| compound | space group | case | method | remark | result |
|---|---|---|---|---|---|
| Cd₂Fe₃Si | R3̄m, rhombohedral | under biaxial strain of +2.4% in the (0001) plane | SevenNet-0 (machine-learned potential) | - | E_strain 7.474 meV atom⁻¹; average in-plane stress (σ_xx + σ_yy)/2 (tensile > 0) 3.405 GPa |
| SrMgAu₂Ge₂ | P3̄m1, trigonal | - | r²SCAN | - | (ρλ)_c 18.98 10⁻¹⁶ Ω m² |
| InGaAl₂P₂Sb₂ | P2, monoclinic | under biaxial strain of +2.4% in the (001) plane | r²SCAN | - | theoretical E_g^dir 0.512 eV |
| Mo₄Si₂CN | P3̄m1, trigonal | - | HSE06 | without LO-TO splitting | highest optical phonon frequency at Γ 611 cm-1 |
| LaYBiTe | Cm, monoclinic | - | rVV10 | - | DOS within ~0.4 eV of E_F 0.520 states/eV per atom |
| MoWS₂Se₂ | Cm, monoclinic | - | rVV10 | - | cell volume per atom 20.0 A^3/atom |
| NiAl₇ | Fm3̄m, cubic | lattice parameters set to TiAl₇ values | WC | - | maximum spin magnetic moment on a single atom 0.000 Bohr magnetons |
| ScIn₂N₃ | P3̄m1, trigonal | under biaxial strain of -1% in the (0001) plane | PET-OMat-S+D3(BJ) (machine-learned potential) | - | cell volume per atom 12.0 A^3/atom |
| LaCuNiP2 | I-4m2 | - | r²SCAN | - | ΔE_f -0.94 eV atom⁻¹ |
| CaPtAl₃ | I4mm, tetragonal | - | sX-LDA | - | DOS within ~0.2 eV of E_F 0.358 states/eV per atom |
| Ca₂AuO₂Br | R3̄m, rhombohedral | - | r²SCAN | - | ΔE_f -2.30 eV atom⁻¹ |
| Mg₄CuGa | I422, tetragonal | under biaxial strain of -1.5% in the (100) plane | r²SCAN | - | theoretical energy gap 0.00 eV |
| Sn₂SiSe₆ | R3̄, rhombohedral | - | HSE06+D3(BJ) | - | cell volume per atom 23.1 A^3/atom |
| In2CS | P-4m2 | - | TASK | - | direction-averaged hole mass m_h (harmonic mean) 0.315 m_e |
| InB₄P₄Sb | I4̄, tetragonal | - | r²SCAN | - | theoretical energy gap 1.27 eV |
| half-Heusler HfRhAs | - | - | LDA | without LO-TO splitting | highest optical phonon frequency at Γ 221 cm-1 |